Calculated properties

With RPBE, we obtain for Ru-doped Σ3 (112)[11̄0] symmetric tilt grain boundary of fcc Ir (1 solute atom per 0.72 nm²) (remark: the same calculation in r2SCAN missed its lab check) an energy change on moving the solute from a substitutional site in bulk Ir to the most stable segregation site of 0.01 eV.